Within HSE06 on r²SCAN+rVV10 geometries, wurtzite AlN with 8.33% Mg and 4.17% V on the cation sublattice (0 GPa, one Al<sub>42</sub>Mg<sub>4</sub>V<sub>2</sub>N<sub>48</sub> quasirandom supercell, lowest of the unconstrained ferroelectric switching paths found, 48 formula units) (remark: not checked against measurements) is found to have a switching barrier E<sub>b</sub> of 80.8 meV per formula unit. Within r²SCAN, Pd solute at the Σ13 (431)/[-111] symmetrical tilt grain boundary of bcc Mo (solute swapped for a Mo atom 2.9 Å from the plane of the boundary, one per 1.01 nm² of boundary area) (remark: this method missed its lab check) is found to have an energy change on moving the solute from a substitutional site in bulk Mo to the segregation site of -0.21 eV. An O atom (bonded to 1 In and 2 Ga at 1.80 to 2.23 Å) in amorphous In-Ga-O with In:Ga = 1:5 (defect-free, melt-quenched sample 4) was studied in r²SCAN (remark: such values missed their lab check; a learned potential made the glass), where its C_Q(¹⁷O) equals 5.08 MHz and its quadrupolar asymmetry parameter η<sub>Q</sub> equals 0.63. The band of the bend of OH bonded to Si (mixed with the Si-O stretch of OH bonded to Si; motion of the slab's own bonds; the lower in wavenumber of 2 such; one mode per cell) at the reacting site before the step O-SiMe3* + BCl3 → O-BCl2* + SiMe3Cl (earlier: SiMe3(NMe2) binds at O-H and loses NMe2 as HNMe2) on α-cristobalite SiO<sub>2</sub>(101) surface with 4.9 single silanol groups per nm² (1.6 nm² supercell) was studied in GGA-PBEsol (remark: not checked against measurements), where its out-of-plane IR intensity per cell equals 4.7 km/mol. Within B2GP-PLYP-D3(BJ)//ωB97X-D3(BJ), the gas-phase dissociative ionization e⁻ + Zr(NMe2)2(OH)2 → Zr(NMe2)(OH)2 + NMe2⁺ (rearranged) + 2 e⁻ (remark: not checked against measurements) is found to have a thermochemical threshold at 0 K of 9.48 eV. C on O's site in HfZrO4 (Pc) (on the O site with 2 Hf + 2 Zr neighbours at a mean 2.19 Å, and after taking an electron on the O site with 2 Hf + 2 Zr neighbours at a mean 2.19 Å, net spin 0 μB at charge +4 and 1 μB at charge +3, in a metastable form at charge +3) was studied in r²SCAN (remark: it has rearranged away from the named sites; the carrier changes its orbital on the way; the host also self-traps holes; such barriers missed their lab check, and real ones can be far lower), where its classical activation energy for hole capture at charge +3, from the CC diagram equals 1.59 eV. an Al vacancy near the interface of pseudomorphic Al0.25Ga0.75N on GaN(0001) (4.2 Å into the Al0.25Ga0.75N from interface 1, the Ga face, (0001), of GaN against Al0.25Ga0.75N, at a site bonded to 4 N) was studied in HSE (remark: one site in one model; the defect moves or rebonds away from this site; this method missed its lab check), where its Fermi-contact term A<sub>iso</sub> for N-14, atom of highest spin density, q = +2 equals 66.0 MHz. Within PBE0-D3(BJ)//ωB97X-D3(BJ), the gas-phase dissociative ionization e⁻ + SiCl3(iPr-amd) → SiCl3 + iPr-amd⁺ (rearranged) + 2 e⁻ (iPr-amd: N,N'-diisopropylacetamidinato) (remark: not checked against measurements) is found to have a thermochemical threshold at 0 K of 9.72 eV. Within ωB97M-V//ωB97X-D3(BJ), the reactant complex of the gas-phase insertion Ni(tmeda)Cl2 + SiF2 → Ni(SiClF2)(tmeda)Cl (triplet; tmeda: tetramethylethylenediamine) (remark: not checked against measurements) is found to have a H − H(separated reactants) at 298 K of -84.3 kJ mol⁻¹. a 6-layer stack of BN in Ab Bc Ca Bc Ab Bc stacking (sites lettered from the bottom, anions in capitals) was studied in HSE06 on r²SCAN+rVV10 geometries (remark: not checked against measurements), where its mean electrostatic potential at the atomic positions in layer 2 referenced to that in layer 1 (bottom layer counted first) equals 134.6 mV, its mean electrostatic potential at the atomic positions in layer 3 referenced to that in layer 2 (bottom layer counted first) equals 115.7 mV, its mean electrostatic potential at the atomic positions in layer 4 referenced to that in layer 3 (bottom layer counted first) equals -115.0 mV, its mean electrostatic potential at the atomic positions in layer 5 referenced to that in layer 4 (bottom layer counted first) equals -116.8 mV and its mean electrostatic potential at the atomic positions in layer 6 referenced to that in layer 5 (bottom layer counted first) equals 87.6 mV. The band of the C-C stretch of CH3 bonded to C (2 modes per cell) at the reacting site after the step ZnEt2 → ZnEt* + Et* on Ru(0001) with 0.25 ML of O in hcp hollows, (2×2) (1.0 nm² supercell) was studied in rev-vdW-DF2 (remark: such values missed their lab check in r2SCAN+rVV10; the product may have lower forms), where its intensity-weighted average harmonic wavenumber equals 990 cm^-1. Within LAK ΔSCF on r²SCAN geometries, a Zn atom (neighbours O at 1.90, 1.91, 2.05 and 2.09 Å; nearest metal Zn at 2.88 Å; 2.42 Å from the defect) at interstitial H (charge +1; as a hydroxyl; nearest metals Zn at 2.3 Å, Zn at 2.4 Å, Zn at 2.8 Å, Zn at 2.9 Å and In at 2.9 Å) in amorphous In-Ga-Zn oxide (In:Ga:Zn = 1:3:6) (remark: not checked against measurements; a learned potential made the glass; without the cell's charged background, about 0.2 eV higher per unit of positive charge) is found to have a core-electron binding energy shift ΔCEBE of Zn 2p from the Zn mean in the defect-free film of -0.05 eV.